Simulation summary

Q: What does r2SCAN meta-GGA give for an O atom (bonded to 1 In, 1 Ga and 1 Zn; 2.84 Å from the defect) at an O vacancy (charge +2; the missing O was bonded to 2 In and 1 Ga; nearest metals In at 1.9 Å, In at 2.5 Å, Ga at 2.7 Å, Ga at 3.4 Å and In at 3.8 Å) in amorphous InGaZnO4 of low density (4.75 g/cm³) (remark: such values missed their lab check; a learned potential made the glass)?
A: The C_Q(¹⁷O) is 6.41 MHz and the electric field gradient asymmetry parameter is 0.50.